formula & case & method & remark & result \\
\hline
Ir(cyclo-CH₂CHCHCHCHCH)* → Ir* + cyclo-CH₂CHCHCHCHCH* on Ir(100) & - & optB88-vdW//rev-vdW-DF2 & this method puts whole depositions too far uphill & energy change of the surface reaction, each species adsorbed on its own -0.60 eV \\
the reaction AlH(CH3)2* → AlH(CH3)* + CH3* on Al-terminated RuAl(100) precovered with 6.5 CH3 per nm² & 1.07 nm² cell & optB88-vdW//rev-vdW-DF2 & this method puts whole depositions too far uphill; the layer rearranges into a higher form than its reference, and a lower one may exist & energy change of the surface reaction, each species adsorbed on its own 0.49 eV \\
non-crystalline GeSe₂ & reaction Ge-Se + H2O → Ge-OH + H-Se of one molecule with one Ge-Se bond, mean over 3 typical bonds & rev-vdW-DF2 on r2SCAN+rVV10 geometries & the same calculation in r2SCAN+rVV10 missed its lab check on reaction energies; a learned potential made the glass & energy of the product minus that of the free molecule plus the empty glass 0.41 eV \\
reaction Hf(N(CH3)2)3(Cp)* + H* → Hf(N(CH3)2)3* + CpH* on Si-terminated HfSi(210) (axes b < c < a) & - & optB88-vdW//rev-vdW-DF2 & this method puts whole depositions too far uphill & energy change of the surface reaction, each species adsorbed on its own -0.79 eV \\
the reaction SiI2* → SiI* + I* on Si-terminated NbSi2(10-12) precovered with 15.6 Si per nm² & 1.53 nm² cell & optB88-vdW//rev-vdW-DF2 & not checked against measurements; the surface itself rearranges; the layer rearranges into a lower form than its reference; an adsorbed state may be short-lived; the layer has a lower arrangement that the search missed; the layer is metastable & energy change of the surface reaction, each species adsorbed on its own -0.47 eV \\
reaction RhCp(CO)* → Rh(Cp)* + CO* on Rh(100) & - & rev-vdW-DF2 & this method puts whole depositions too far uphill; a ligand is bound by another atom than usual; an adsorbate's ring lies on the surface, and has nearly left its metal & energy change of the surface reaction, each species adsorbed on its own 0.03 eV \\
reaction AlH(iPr-amd)* → AlH* + iPr-amd* on Al/Cu-terminated θ-CuAl2(101) & iPr-amd: N,N'-diisopropylacetamidinate & rev-vdW-DF2 & this method puts whole depositions too far uphill & energy change of the surface reaction, each species adsorbed on its own 0.41 eV \\
MoI₄* + SiI₃* → MoI₃* + SiI₄* on Mo/Si-terminated t-MoSi₂(110) & - & optB88-vdW//rev-vdW-DF2 & this method puts whole depositions too far uphill & energy change of the surface reaction, each species adsorbed on its own 1.06 eV \\
NiCl₂(ads) → NiCl(ads) + Cl(ads) over Cl-precovered (7.5 per nm²) Al/Ni-terminated NiAl(110) & 0.94 nm² cell & optB88-vdW//rev-vdW-DF2 & this method puts whole depositions too far uphill; an adsorbed state may be short-lived & energy change of the surface reaction, each species adsorbed on its own -0.69 eV \\
Si₃H₈* → SiH₃SiH₂SiH₂* + H* on Co/Si-terminated CoSi(100) with 3.4 preadsorbed CH₂CHCH₂ per nm² & 1.17 nm² cell & RPBE//rev-vdW-DF2 & not checked against measurements; the layer rearranges into a higher form than its reference, and a lower one may exist; it may split as it lands & energy change of the surface reaction, each species adsorbed on its own 0.11 eV \\
dissociation of adsorbed CH₃CH₂OH into CH₃CH₂O* and H* on Ru(0001) carrying 0.6 p-cymene per nm² & 1.59 nm² cell, cymene: p-cymene & RPBE//rev-vdW-DF2 & not checked against measurements & energy change of the surface reaction, each species adsorbed on its own -0.46 eV \\
the reaction HI* → H* + I* on Al/Co-terminated CoAl(110) precovered with 3.3 I per nm² & 0.91 nm² cell & rev-vdW-DF2 & not checked against measurements & energy change of the surface reaction, each species adsorbed on its own -2.45 eV \\
the reaction MoCl* → Mo* + Cl* on Si-terminated Mo3Si(110) precovered with 5.9 Si per nm² & 1.35 nm² cell & optB88-vdW//rev-vdW-DF2 & this method puts whole depositions too far uphill; the surface itself rearranges; the products may have a lower form, or attract & energy change of the surface reaction, each species adsorbed on its own 0.28 eV \\
Si₂N₂O (amorphous, surface groups per nm²: 1.7 NH₂, 3.4 OH, 3.4 NH) & etch step (*NH)(*O)SiF2 + HCl(g) → (*NH)SiClF2 + *OH (HCl breaking the Si-O back bond; once the site has reacted with 1 HF), at the Si that starts bonded to F at 1.58, F at 1.60, O at 1.62 and N at 1.68 Å, whose 1.62 Å bond breaks, 1.18 nm² cell & RPBE//r2SCAN+rVV10 & not checked against measurements; its edge-sharing tetrahedra may be unusually reactive; one patch of a glass that a learned potential made; one site of one small amorphous model; the surface is metastable, as it has a lower form & energy of reaction (infinitely separated reactants to product) 0.34 eV \\
amorphous Si₃N₄ slab bearing 4.3 NH₂ and 4.3 NH per square nanometer of surface & etch step (*N)2(*NH)SiF + HF(g) + HF(g) → (*N)2SiF2 + *NH2 + HF(g) (HF breaking the Si-N back bond (to *NH), with a second HF as the proton's relay), at the Si that starts bonded to F at 1.61, N at 1.70, N at 1.78 and N at 1.82 Å, whose 1.70 Å bond breaks, 1.16 nm² cell & HSE06-D3(BJ)//r2SCAN+rVV10 & not checked against measurements; one patch of a glass that a learned potential made; one site of one small amorphous model; other bonds change too; the surface is metastable, as it has a lower form & energy of the separated products relative to the separated reactants for the best site found 1.23 eV \\
otherwise H-covered Ge(110) & reaction Si2H5* + H* → SiH2* + SiH4(g) (elimination from an adsorbed fragment; the group's SiH3 leaves with the other site's H) at two bonded surface atoms (Ge-Si2H5 and Ge-H), 1.36 nm² cell & rev-vdW-DF2//r2SCAN+rVV10 & not checked against measurements; other bonds change too & overall reaction energy, products separated 1.19 eV; ΔE(ads. products), pre-desorption reaction energy 1.02 eV; desorption energy of the gaseous product 0.17 eV \\
bare HfO₂(-111) in the monoclinic phase & reaction TiCl3* → TiCl2* + Cl* (further dissociation; following TiCl4 → TiCl3* + Cl*; the grafted Ti is bonded to two O of the surface), 1.31 nm² cell & HSE06-D3(BJ)//r2SCAN+rVV10 & not checked against measurements & energy of the products relative to the reactants -0.13 eV \\
Si(110) with one F on each top Si atom & etch step Br(g) → Br (on its neighbour Si), with the surface's Si-Si parted (the first reaction of Br• near the Si-Si chain bond of (*Si)(*SiF)2SiF), 1.25 nm² cell & rev-vdW-DF2//r2SCAN+rVV10 & not checked against measurements; without the halogen atom's spin-orbit coupling & product energy with respect to the separated reactants -1.21 eV \\
W(110) surface reaction step Al(CH₃)₂(s) + WCl₆(s) → Al(CH₃)₂Cl(s) + WCl₅(s), with (s) denoting an adsorbed surface species & - & rev-vdW-DF2 & this method puts whole depositions too far uphill & energy change of the surface reaction, each species adsorbed on its own -3.63 eV \\
decomposition of surface-bound CH₃OH to surface-bound CH₃O and H on Mo(110) with 5.3 coadsorbed Cl atoms per nm² & 1.12 nm² cell & rev-vdW-DF2 & not checked against measurements & energy change of the surface reaction, each species adsorbed on its own -1.20 eV \\
Hf(NH₂)F₄* → HfF₄* + NH₂* on Hf/N-terminated HfN(100) & - & r2SCAN+rVV10//rev-vdW-DF2 & this method puts whole depositions too far uphill & energy change of the surface reaction, each species adsorbed on its own 1.05 eV \\
reaction Zr(CH3CH(CH2)CH3)Cl3* + H* → ZrCl3* + CH3CH(CH3)CH3* on Al-terminated D023-ZrAl3(110) & - & optB88-vdW//rev-vdW-DF2 & this method puts whole depositions too far uphill & energy change of the surface reaction, each species adsorbed on its own 0.18 eV \\
Al(CH₃)* + H* → Al* + CH₄* on the Pt(111) surface & - & rev-vdW-DF2 & this method puts whole depositions too far uphill & energy change of the surface reaction, each species adsorbed on its own 0.68 eV \\
reaction Ni(acac)2* → Ni(CH3C(O)CHC(CH2)O)(acac)* + H* on Al-terminated Ni2Al3(10-11) & acac: acetylacetonate & optB88-vdW//rev-vdW-DF2 & this method puts whole depositions too far uphill & energy change of the surface reaction, each species adsorbed on its own -0.13 eV \\